DFT results

| crystal | space group | functional | remark | formation energy referenced to the R-3m phases of Cr<sub>2</sub>Ir<sub>2</sub>C and Cr<sub>2</sub>Co<sub>2</sub>C [meV per atom] |
|---|---|---|---|---|
| Cr<sub>2</sub>CoIrC | C2/m, monoclinic | DFT-PBEsol | doubtful | -19.07 |